CaCe4N6 (C2/m), interstitial He by DFT-r2SCAN -> binding energy of an extra helium atom to the host lattice -0.35 eV, excess volume of the cell with one added He atom over the pristine cell 2.1 Å^3, M_tot(host cell + one He atom) − M_tot(host cell) 0.00 μB
hexagonal Sc₆CoTe₂ (P-62m, no. 189) by r2SCAN+rVV10 -> E_form -0.71 eV/atom